formula, symmetry, method, "abs. cross section per particle volume (small sphere in water, 400–700 nm) [μm²/μm³]", "abs. cross section per particle volume (small sphere in water, 700–1350 nm) [μm²/μm³]"
Nb5Ga2As, I4/mcm, r2SCAN meta-GGA, 12, 4.6